DFT results

formula  space group  method  formation energy [eV per atom]
Ba2AuCuAs2  P-6m2  PET-MAD-S 1.6 (machine-learned potential)  -1.0